Computed values

r²SCAN+rVV10 predicts that orthorhombic Ga$_{3}$InS$_{4}$ (Pnma) has a formation energy from the elements of -0.74 eV per atom. r2SCAN meta-GGA predicts that monoclinic Cs$_{2}$RbCa$_{2}$Mo$_{2}$O$_{12}$As (C2/c) has a mass density of 4.06 g/cm³, an energy relative to competing phases of 29 meV atom⁻¹ and an atomization energy per atom of 5.12 eV per atom. r²SCAN+rVV10 gives cubic Ag$_{3}$Tm$_{3}$Sb$_{4}$ (I$\bar{4}$3d) a volume per atom of 23.4 Å³ per atom. r2SCAN meta-GGA gives orthorhombic TaAlMg$_{2}$N$_{4}$ (Pmn2$_{1}$) a formation energy from the elements of -1.35 eV per atom.